DFT results

orthorhombic Na2Ce2Cl7 (#44) / r2SCAN+U shifted to the HSE06 gap / direct absorption at 589 nm 2.1 per μm / efficiency of an ideal solar cell 0.5 μm thick by direct absorption 15.3 %